According to binary-encounter-Bethe (BEB) theory on Hartree-Fock orbitals with an ωB97M-V threshold, gaseous HfCpH2 (name: (cyclopentadienyl)dihydridohafnium) (remark: not checked against measurements; Hartree-Fock's electronic state may differ from DFT's) has an electron-impact TICS at 50 eV of 15.7 Å², an electron-impact TICS at 70 eV of 16.3 Å², an electron-impact TICS at 100 eV of 15.6 Å², an electron-impact TICS at 200 eV of 12.1 Å², an electron-impact TICS at 500 eV of 7.02 Å² and an electron-impact TICS at 1000 eV of 4.24 Å².
According to binary-encounter-Bethe (BEB) theory on Hartree-Fock orbitals with an ωB97M-V threshold, gaseous Pt(MeCp)Me2 (name: dimethyl(methylcyclopentadienyl)platinum) (remark: not checked against measurements; Hartree-Fock's electronic state may differ from DFT's) has an electron-impact TICS at 50 eV of 23.6 Å², an electron-impact TICS at 70 eV of 25.0 Å², an electron-impact TICS at 100 eV of 24.4 Å², an electron-impact TICS at 200 eV of 19.5 Å², an electron-impact TICS at 500 eV of 11.5 Å² and an electron-impact TICS at 1000 eV of 6.99 Å².
According to binary-encounter-Bethe (BEB) theory on Hartree-Fock orbitals with an ωB97M-V threshold, gaseous Ir(Me-amd) (name: (N,N'-dimethylacetamidinato)iridium) (remark: not checked against measurements; Hartree-Fock's electronic state may differ from DFT's) has an electron-impact TICS at 50 eV of 21.9 Å², an electron-impact TICS at 70 eV of 22.9 Å², an electron-impact TICS at 100 eV of 22.1 Å², an electron-impact TICS at 200 eV of 17.5 Å², an electron-impact TICS at 500 eV of 10.3 Å² and an electron-impact TICS at 1000 eV of 6.26 Å².
At the binary-encounter-Bethe (BEB) theory on Hartree-Fock orbitals with an ωB97M-V threshold level, gaseous HfF3(NH3) (name: amminetrifluorohafnium) (remark: not checked against measurements; Hartree-Fock's electronic state may differ from DFT's) shows an electron-impact TICS at 50 eV of 7.90 Å², an electron-impact TICS at 70 eV of 9.00 Å², an electron-impact TICS at 100 eV of 9.37 Å², an electron-impact TICS at 200 eV of 8.26 Å², an electron-impact TICS at 500 eV of 5.31 Å² and an electron-impact TICS at 1000 eV of 3.34 Å².
At the binary-encounter-Bethe (BEB) theory on Hartree-Fock orbitals with an ωB97M-V threshold level, gaseous NbMe (name: methylniobium) (remark: not checked against measurements; Hartree-Fock's electronic state may differ from DFT's) shows an electron-impact TICS at 50 eV of 9.68 Å², an electron-impact TICS at 70 eV of 9.69 Å², an electron-impact TICS at 100 eV of 9.08 Å², an electron-impact TICS at 200 eV of 6.91 Å², an electron-impact TICS at 500 eV of 3.95 Å² and an electron-impact TICS at 1000 eV of 2.37 Å².
According to binary-encounter-Bethe (BEB) theory on Hartree-Fock orbitals with an ωB97M-V threshold, gaseous WS (name: tungsten monosulfide) (remark: not checked against measurements; its ionization threshold is unsure; Hartree-Fock's electronic state may differ from DFT's; a ground state's spin is unsure) has an electron-impact TICS at 50 eV of 8.95 Å², an electron-impact TICS at 70 eV of 8.92 Å², an electron-impact TICS at 100 eV of 8.31 Å², an electron-impact TICS at 200 eV of 6.27 Å², an electron-impact TICS at 500 eV of 3.57 Å² and an electron-impact TICS at 1000 eV of 2.14 Å².
At the binary-encounter-Bethe (BEB) theory on Hartree-Fock orbitals with an ωB97M-V threshold level, gaseous InEtCl (name: chloro(ethyl)indium) (remark: not checked against measurements) shows an electron-impact TICS at 50 eV of 12.4 Å², an electron-impact TICS at 70 eV of 13.0 Å², an electron-impact TICS at 100 eV of 12.6 Å², an electron-impact TICS at 200 eV of 9.98 Å², an electron-impact TICS at 500 eV of 5.93 Å² and an electron-impact TICS at 1000 eV of 3.63 Å².
According to binary-encounter-Bethe (BEB) theory on Hartree-Fock orbitals with an ωB97M-V threshold, gaseous ScCp (name: (cyclopentadienyl)scandium) (remark: not checked against measurements; Hartree-Fock's electronic state may differ from DFT's) has an electron-impact TICS at 50 eV of 15.3 Å², an electron-impact TICS at 70 eV of 15.5 Å², an electron-impact TICS at 100 eV of 14.8 Å², an electron-impact TICS at 200 eV of 11.4 Å², an electron-impact TICS at 500 eV of 6.64 Å² and an electron-impact TICS at 1000 eV of 4.01 Å².
At the binary-encounter-Bethe (BEB) theory on Hartree-Fock orbitals with an ωB97M-V threshold level, gaseous InEt2(hmds) (name: (bis(trimethylsilyl)amido)diethylindium (INCA-1)) (remark: not checked against measurements) shows an electron-impact TICS at 50 eV of 38.0 Å², an electron-impact TICS at 70 eV of 40.3 Å², an electron-impact TICS at 100 eV of 39.1 Å², an electron-impact TICS at 200 eV of 30.9 Å², an electron-impact TICS at 500 eV of 18.1 Å² and an electron-impact TICS at 1000 eV of 11.0 Å².
According to binary-encounter-Bethe (BEB) theory on Hartree-Fock orbitals with an ωB97M-V threshold, gaseous Ti(NMe2)4 (name: tetrakis(dimethylamido)titanium (TDMAT)) (remark: not checked against measurements; Hartree-Fock's electronic state may differ from DFT's) has an electron-impact TICS at 50 eV of 32.9 Å², an electron-impact TICS at 70 eV of 35.0 Å², an electron-impact TICS at 100 eV of 34.3 Å², an electron-impact TICS at 200 eV of 27.4 Å², an electron-impact TICS at 500 eV of 16.2 Å² and an electron-impact TICS at 1000 eV of 9.83 Å².
At the binary-encounter-Bethe (BEB) theory on Hartree-Fock orbitals with an ωB97M-V threshold level, gaseous RhCp(C2Me2) (name: (2-butyne)(cyclopentadienyl)rhodium) (remark: not checked against measurements; Hartree-Fock's electronic state may differ from DFT's) shows an electron-impact TICS at 50 eV of 24.4 Å², an electron-impact TICS at 70 eV of 25.8 Å², an electron-impact TICS at 100 eV of 25.2 Å², an electron-impact TICS at 200 eV of 20.2 Å², an electron-impact TICS at 500 eV of 11.9 Å² and an electron-impact TICS at 1000 eV of 7.25 Å².
At the binary-encounter-Bethe (BEB) theory on Hartree-Fock orbitals with an ωB97M-V threshold level, gaseous OsMe2 (name: dimethylosmium) (remark: not checked against measurements; Hartree-Fock's electronic state may differ from DFT's) shows an electron-impact TICS at 50 eV of 12.0 Å², an electron-impact TICS at 70 eV of 12.5 Å², an electron-impact TICS at 100 eV of 12.0 Å², an electron-impact TICS at 200 eV of 9.44 Å², an electron-impact TICS at 500 eV of 5.52 Å² and an electron-impact TICS at 1000 eV of 3.34 Å².
According to binary-encounter-Bethe (BEB) theory on Hartree-Fock orbitals with an ωB97M-V threshold, gaseous Mo(NCMe)2 (name: bis(acetonitrile)molybdenum) (remark: not checked against measurements; Hartree-Fock's electronic state may differ from DFT's) has an electron-impact TICS at 50 eV of 20.7 Å², an electron-impact TICS at 70 eV of 20.8 Å², an electron-impact TICS at 100 eV of 19.6 Å², an electron-impact TICS at 200 eV of 15.1 Å², an electron-impact TICS at 500 eV of 8.78 Å² and an electron-impact TICS at 1000 eV of 5.30 Å².
At the binary-encounter-Bethe (BEB) theory on Hartree-Fock orbitals with an ωB97M-V threshold level, gaseous Rh(CO) (name: carbonylrhodium) (remark: not checked against measurements; Hartree-Fock's electronic state may differ from DFT's) shows an electron-impact TICS at 50 eV of 8.04 Å², an electron-impact TICS at 70 eV of 8.60 Å², an electron-impact TICS at 100 eV of 8.59 Å², an electron-impact TICS at 200 eV of 7.20 Å², an electron-impact TICS at 500 eV of 4.44 Å² and an electron-impact TICS at 1000 eV of 2.75 Å².
According to binary-encounter-Bethe (BEB) theory on Hartree-Fock orbitals with an ωB97M-V threshold, gaseous TaCl3Br (name: bromotrichlorotantalum) (remark: not checked against measurements; Hartree-Fock's electronic state may differ from DFT's) has an electron-impact TICS at 50 eV of 15.7 Å², an electron-impact TICS at 70 eV of 16.5 Å², an electron-impact TICS at 100 eV of 15.8 Å², an electron-impact TICS at 200 eV of 12.3 Å², an electron-impact TICS at 500 eV of 7.08 Å² and an electron-impact TICS at 1000 eV of 4.25 Å².
According to binary-encounter-Bethe (BEB) theory on Hartree-Fock orbitals with an ωB97M-V threshold, gaseous Zn(SiMe3)2 (name: bis(trimethylsilyl)zinc) (remark: not checked against measurements) has an electron-impact TICS at 50 eV of 26.8 Å², an electron-impact TICS at 70 eV of 27.8 Å², an electron-impact TICS at 100 eV of 26.7 Å², an electron-impact TICS at 200 eV of 20.8 Å², an electron-impact TICS at 500 eV of 12.2 Å² and an electron-impact TICS at 1000 eV of 7.44 Å².